Formula & Space group & Case & Functional & Total energy per atom referenced to zero strain [meV/atom] & Stress along the uniaxial loading direction (positive for tension) [GPa] \\
\hline
Fe$_{3}$Co$_{3}$Ni$_{4}$ & #99 & +1% uniaxial strain parallel to [001] & SevenNet-0 (machine-learned potential) & 0.433 & 1.308 \\